DFT results

When tetragonal Pa in I4/mmm, No. 139 is calculated with r2SCAN, the volumetric mass density is 15.67 g cm⁻³, the E_compound − E_competing phases is 1 meV/atom, the atomization energy per atom is 6.37 eV atom⁻¹ and the density of states at the Fermi level is 2.16 per eV per atom. Experiment gives it a density of 15.37 g/cm³ (α, 298 K) and a cohesive energy of 5.73 eV per atom (standard sublimation enthalpy). We ran r²SCAN+rVV10 on monoclinic Cl6CsTc in C2/c, No. 15 and found that its volumetric mass density is 3.46 g cm⁻³, its atomization energy per atom is 3.24 eV atom⁻¹ and its density of states at the Fermi level is 0.594 per eV per atom. We ran r²SCAN+rVV10 on monoclinic AsAu2NaP2 in C2/c, No. 15 and found that its volumetric mass density is 7.58 g cm⁻³ and its atomization energy per atom is 3.41 eV atom⁻¹. We ran r²SCAN+U on orthorhombic CoNa4O4 in Cmcm, No. 63 and found that its volumetric mass density is 2.90 g cm⁻³. As measured, CoNa4O4 (triclinic, P-1) has a density of 2.87 g/cm³ (directly measured, not X-ray density). When monoclinic ordered UAs0.5P0.5 in P2/m, No. 10 is calculated with r2SCAN, the volumetric mass density is 9.87 g cm⁻³, the E_compound − E_competing phases is 19 meV/atom, the atomization energy per atom is 5.55 eV atom⁻¹ and the density of states at the Fermi level is 0.63 per eV per atom. We ran r2SCAN on tetragonal NaPZn in P4/nmm, No. 129 and found that its volumetric mass density is 3.54 g cm⁻³ and its E_compound − E_competing phases is 22 meV/atom. When rhombohedral AlCu3Mg2 in R-3m, No. 166 is calculated with r2SCAN, the volumetric mass density is 5.02 g cm⁻³, the E_compound − E_competing phases is -29 meV/atom, the atomization energy per atom is 3.35 eV atom⁻¹ and the density of states at the Fermi level is 0.27 per eV per atom. When Sc2RhAl3 in P63/mmc is calculated with r2SCAN, the volumetric mass density is 4.43 g cm⁻³, the E_compound − E_competing phases is 20 meV/atom, the atomization energy per atom is 4.84 eV atom⁻¹ and the density of states at the Fermi level is 0.66 per eV per atom. When Na2BeSi5O12 in C2221 is calculated with r2SCAN, the volumetric mass density is 2.51 g cm⁻³, the E_compound − E_competing phases is 34 meV/atom and the atomization energy per atom is 6.04 eV atom⁻¹. We ran r²SCAN+rVV10 on hexagonal Br9CsTc2 in P-6m2, No. 187 and found that its volumetric mass density is 4.04 g cm⁻³ and its atomization energy per atom is 3.09 eV atom⁻¹. When monoclinic Cl2NbSTe in Cm, No. 8 is calculated with r2SCAN, the volumetric mass density is 4.12 g cm⁻³, the E_compound − E_competing phases is 85 meV/atom and the atomization energy per atom is 3.91 eV atom⁻¹. When full-Heusler Co2GeMn is calculated with r2SCAN, the volumetric mass density is 8.87 g cm⁻³, the E_compound − E_competing phases is -44 meV/atom, the atomization energy per atom is 4.41 eV atom⁻¹ and the density of states at the Fermi level is 0.31 per eV per atom. When rhombohedral AlC2KO6 in R-3, No. 148 is calculated with r²SCAN+rVV10, the volumetric mass density is 2.77 g cm⁻³, the E_compound − E_competing phases is -85 meV/atom and the atomization energy per atom is 5.85 eV atom⁻¹. When CaMnBr4 in Fdd2 is calculated with r²SCAN+U, the volumetric mass density is 3.83 g cm⁻³ and the E_compound − E_competing phases is 40 meV/atom. We ran r²SCAN+rVV10 on Y(BH4)3 in P-43m and found that its volumetric mass density is 1.27 g cm⁻³, its E_compound − E_competing phases is 60 meV/atom and its atomization energy per atom is 3.48 eV atom⁻¹. We ran r2SCAN on rhombohedral CrFe2O6V in R3, No. 146 and found that its volumetric mass density is 5.22 g cm⁻³, its E_compound − E_competing phases is 7 meV/atom and its atomization energy per atom is 5.58 eV atom⁻¹. We ran r2SCAN on hexagonal BaO4Ra3 in P-6m2, No. 187 and found that its volumetric mass density is 8.07 g cm⁻³, its E_compound − E_competing phases is 18 meV/atom and its atomization energy per atom is 4.78 eV atom⁻¹. When Li4ZrTiO6 in C2 is calculated with r2SCAN, the volumetric mass density is 3.90 g cm⁻³, the E_compound − E_competing phases is 9 meV/atom and the atomization energy per atom is 5.72 eV atom⁻¹. When tetragonal Cs2MnSnTe4 in I-42m, No. 121 is calculated with r2SCAN, the volumetric mass density is 4.95 g cm⁻³, the E_compound − E_competing phases is 16 meV/atom and the atomization energy per atom is 2.94 eV atom⁻¹. We ran r2SCAN on tetragonal Bi2CdSr in I4/mmm, No. 139 and found that its volumetric mass density is 8.07 g cm⁻³, its atomization energy per atom is 2.44 eV atom⁻¹ and its density of states at the Fermi level is 0.21 per eV per atom. In the lab, Bi2CdSr (I4/mmm) shows a density of 8.35 g/cm³ (SrZnBi2 type, single crystal, X-ray density, X-ray diffraction). When NaNbSe2 in P63/mmc is calculated with r2SCAN, the volumetric mass density is 5.57 g cm⁻³, the E_compound − E_competing phases is 12 meV/atom and the atomization energy per atom is 4.32 eV atom⁻¹. We ran r2SCAN on α-PdBi2 in C2/m and found that its volumetric mass density is 11.31 g cm⁻³, its E_compound − E_competing phases is 18 meV/atom, its atomization energy per atom is 3.08 eV atom⁻¹ and its density of states at the Fermi level is 0.36 per eV per atom. In the lab, it shows a density of 11.5 g/cm³ (froodite, synthetic, measured). When tetragonal KMgSb in P4/nmm, No. 129 is calculated with PBE, the volumetric mass density is 3.15 g cm⁻³ and the atomization energy per atom is 2.29 eV atom⁻¹. We ran r2SCAN on NaMoO3 in Pnma and found that its volumetric mass density is 4.90 g cm⁻³, its E_compound − E_competing phases is 6 meV/atom, its atomization energy per atom is 5.24 eV atom⁻¹ and its density of states at the Fermi level is 0.23 per eV per atom.